Computed values

compound	space group	system	method	mean nearest-neighbour (NN) spacing [Å]	distance between the top and bottom atomic planes of the slab [Å]	separation of the closest pair of atoms [Å]
Cu2InFeSe4	I-42m	(100) surface, 11.3 Å film	r2SCAN	2.401	11.07	2.293
CSc4Sn2	I4/mmm	(001) facet, 14.8 Å film	r2SCAN	2.483	11.96	2.225